compound, space group, case, theory, remark, energy measured from that of the P3m1 ordering with an unlike-pair fraction of 20% [meV atom⁻¹]
trigonal Ge₂SbGaTe₅, P3m1, "P3m1-type order, 10% pairs of dissimilar atoms", MACE-MPA-0 (machine-learned potential), doubtful: it includes the strain energy of another functional's geometry, 13.68
trigonal In₂GaAlN₄, P3m1, "P3m1-type order, 10% pairs of dissimilar atoms", PBEsol, -, 0.696
trigonal YGe₂SbTe₅, P3m1, "P3m1-type order, 10% pairs of dissimilar atoms", PBE, doubtful: it includes the strain energy of another functional's geometry, 63.33
MgCdZn2O4, P3m1, P3m1 order with 10% unlike pairs, PBEsol, -, -5.010